First-principles data

| Formula | Space group | Theory | Remark | Formation energy referenced to the Cm phases of Co5Ni4Cu3 and Co5Ni4Ag3 [meV/atom] |
|---|---|---|---|---|
| Co5Ni4Cu2Ag | Cm, no. 8 | BEEF-vdW | doubtful: it includes the strain energy of another functional's geometry | 23.61 |